Simulation summary

Compound & Symmetry & Case & Theory & Result \\
\hline
SnZrSe$_{4}$ & P2/m & - & vdW-DF-C09 & mean density of states in a window of roughly ±0.4 eV centred on E$_{F}$ 0.256 states/eV per atom \\
Ag & Cmcm & - & PBE+D3(BJ) & mean density of states in a window of roughly ±0.4 eV centred on E$_{F}$ 0.260 states/eV per atom \\
W$_{2}$TaSi$_{6}$ & C2/m & - & r2SCAN & mean density of states in a window of roughly ±0.4 eV centred on E$_{F}$ 0.209 states/eV per atom \\
WGe2SiO8 & Cmm2 & neutral O vacancy (site 3 of 4), 24-atom cell & PBEsol & mean density of states in a window of roughly ±0.4 eV centred on E$_{F}$ 0.234 states/eV per atom \\
Ni$_{6}$CoMn & P4/mmm & neutral point defect Vac$_{\mathrm{Ni}}$ (next to 4 Co and 8 Ni), 32-site supercell & PBE & mean density of states in a window of roughly ±0.4 eV centred on E$_{F}$ 1.162 states/eV per atom; spin polarisation of the electronic states near the Fermi level -44.66 %; net μ$_{spin}$ per cell 35.18 Bohr magnetons; maximum site-projected spin moment 3.246 Bohr magnetons \\
ScSbSeTe$_{2}$ & R3m & neutral point defect Sb$_{\mathrm{Te}}$ (next to 3 Sb), biaxial ε$_{∥}$ = -1%, (0001) plane in the ordered lattice's basis, cell size 35 atoms & PBE & mean density of states in a window of roughly ±0.4 eV centred on E$_{F}$ 0.109 states/eV per atom \\
MoP & P3m1 & point defect S$_{\mathrm{P}}$, 1-in-18 replacement & r2SCAN & mean density of states in a window of roughly ±0.4 eV centred on E$_{F}$ 0.380 states/eV per atom \\
MoZrS$_{4}$ & P$\bar{6}$m2 & point defect I$_{\mathrm{S}}$ (next to 3 Zr), biaxial ε$_{∥}$ = -1.6% on (0001), doping level 1/16 & r2SCAN+D3(BJ)-ATM & mean density of states in a window of roughly ±0.4 eV centred on E$_{F}$ 0.218 states/eV per atom \\
WTaSe$_{4}$ & P$\bar{6}$m2 & - & LDA & mean density of states in a window of roughly ±0.4 eV centred on E$_{F}$ 0.368 states/eV per atom \\
Cd$_{2}$SSe & R$\bar{3}$m & neutral point defect Vac$_{\mathrm{Se}}$, 28-site supercell & PW91 & mean density of states in a window of roughly ±0.4 eV centred on E$_{F}$ 0.122 states/eV per atom \\
C15 Mo$_{2}$Zr & Fd$\bar{3}$m & - & PBEsol & mean density of states in a window of roughly ±0.4 eV centred on E$_{F}$ 0.622 states/eV per atom \\
V$_{4}$ScN$_{5}$ & P4/mmm & neutral point defect Va$_{\mathrm{N}}$ (3-fold site), 30-site supercell & LDA & mean density of states in a window of roughly ±0.4 eV centred on E$_{F}$ 0.704 states/eV per atom; net μ$_{spin}$ per cell 0.001 Bohr magnetons; maximum site-projected spin moment 0.003 Bohr magnetons \\
GaAlPSb & R3m & Sn substituting for Ga, 1 in 7 & PBE & mean density of states in a window of roughly ±0.4 eV centred on E$_{F}$ 0.147 states/eV per atom \\
MoNbC$_{2}$ & P$\bar{3}$m1 & point defect Ta$_{\mathrm{Nb}}$, doped with 25% tantalum & TPSS & mean density of states in a window of roughly ±0.4 eV centred on E$_{F}$ 0.611 states/eV per atom \\
Ni$_{2}$YSi$_{2}$ & I4/mmm & point defect Ag$_{\mathrm{Ni}}$, 1-in-10 replacement & PBEsol & mean density of states in a window of roughly ±0.4 eV centred on E$_{F}$ 0.566 states/eV per atom \\
khatyrkite (CuAl$_{2}$) & - & point defect Ni$_{\mathrm{Cu}}$, 1-in-8 replacement & PBE & mean density of states in a window of roughly ±0.4 eV centred on E$_{F}$ 0.351 states/eV per atom \\